{"compound": "gaseous HNSi⁻", "system": "doublet, anion of: iminosilylene", "method": "ωB97X-D3(BJ)", "remark": "more diffuse functions might bind the anion more; the ion is at best metastable", "net atomic charge of silicon in the Hirshfeld scheme [e]": -0.46, "stockholder (Hirshfeld) charge on the NH group [e]": -0.54, "Hirshfeld spin on Si": 0.87, "Hirshfeld spin on the NH unit": 0.13}
{"compound": "gaseous SiFCl2⁻", "system": "singlet, anion of: dichlorofluorosilyl radical", "method": "ωB97X-D3(BJ)", "net atomic charge of silicon in the Hirshfeld scheme [e]": -0.03, "net atomic charge of fluorine in the Hirshfeld scheme [e]": -0.28, "partial charge per Cl atom (Hirshfeld) [e]": -0.35}
{"compound": "gaseous SiClI2⁻", "system": "singlet, anion of: chlorodiiodosilyl radical", "method": "ωB97X-D3(BJ)", "net atomic charge of silicon in the Hirshfeld scheme [e]": -0.05, "net atomic charge of chlorine in the Hirshfeld scheme [e]": -0.28, "partial charge per I atom (Hirshfeld) [e]": -0.33}
{"compound": "gaseous SiF2ClBr", "system": "name: bromochlorodifluorosilane", "method": "ωB97X-D3(BJ)", "net atomic charge of silicon in the Hirshfeld scheme [e]": 0.48, "partial charge per F atom (Hirshfeld) [e]": -0.18, "net atomic charge of chlorine in the Hirshfeld scheme [e]": -0.07, "net atomic charge of bromine in the Hirshfeld scheme [e]": -0.05}
{"compound": "gaseous SiH2BrI", "system": "name: bromoiodosilane", "method": "ωB97X-D3(BJ)", "net atomic charge of silicon in the Hirshfeld scheme [e]": 0.27, "partial charge per H atom (Hirshfeld) [e]": -0.06, "net atomic charge of bromine in the Hirshfeld scheme [e]": -0.10, "net atomic charge of iodine in the Hirshfeld scheme [e]": -0.06}
{"compound": "gaseous SiMe2I2⁻", "system": "doublet, anion of: diiododimethylsilane", "method": "ωB97X-D3(BJ)", "net atomic charge of silicon in the Hirshfeld scheme [e]": 0.13, "charge per CH3 ligand (Hirshfeld) [e]": -0.18, "partial charge per I atom (Hirshfeld) [e]": -0.39, "Hirshfeld spin on Si": 0.50, "Hirshfeld spin population on each methyl ligand": 0.05, "integrated spin density on each I atom (Hirshfeld partitioning)": 0.20}
{"compound": "gaseous SiCl⁺", "system": "singlet, cation of: chlorosilylidyne radical", "method": "ωB97X-D3(BJ)", "net atomic charge of silicon in the Hirshfeld scheme [e]": 0.84, "net atomic charge of chlorine in the Hirshfeld scheme [e]": 0.15}
{"compound": "gaseous SiF4(thf)", "system": "name: tetrafluoro(tetrahydrofuran)silicon", "method": "ωB97X-D3(BJ)", "net atomic charge of silicon in the Hirshfeld scheme [e]": 0.59, "lowest Hirshfeld partial charge on any F atom [e]": -0.22, "highest q_Hirshfeld among the F atoms [e]": -0.19, "Hirshfeld charge on the tetrahydrofuran ligand [e]": 0.20}
{"compound": "gaseous SiMe3(acac)⁺", "system": "doublet, in loosely held pieces, cation of: (acetylacetonato)trimethylsilane", "method": "ωB97X-D3(BJ)", "net atomic charge of silicon in the Hirshfeld scheme [e]": 0.55, "Hirshfeld spin on Si": 0.02}
{"compound": "gaseous SiMe(OMe)3", "system": "name: trimethoxy(methyl)silane", "method": "ωB97X-D3(BJ)", "net atomic charge of silicon in the Hirshfeld scheme [e]": 0.51, "Hirshfeld partial charge on the methyl (Me) ligand [e]": -0.07, "Hirshfeld partial charge of each methoxide ligand [e]": -0.15}
{"compound": "gaseous Si(nBu)Cl2", "system": "name: butyldichlorosilicon", "method": "ωB97X-D3(BJ)", "net atomic charge of silicon in the Hirshfeld scheme [e]": 0.28, "Hirshfeld charge on the butyl ligand [e]": -0.01, "partial charge per Cl atom (Hirshfeld) [e]": -0.13, "Hirshfeld spin on Si": 0.67, "Hirshfeld spin population on the butyl ligand": 0.13, "integrated spin density on each Cl atom (Hirshfeld partitioning)": 0.10}
{"compound": "gaseous SiFCl2Br⁺", "system": "doublet, cation of: bromodichlorofluorosilane", "method": "ωB97X-D3(BJ)", "net atomic charge of silicon in the Hirshfeld scheme [e]": 0.51, "net atomic charge of fluorine in the Hirshfeld scheme [e]": -0.12, "lowest Hirshfeld partial charge on any Cl atom [e]": 0.07, "highest q_Hirshfeld among the Cl atoms [e]": 0.14, "net atomic charge of bromine in the Hirshfeld scheme [e]": 0.39, "Hirshfeld spin on Si": 0.01}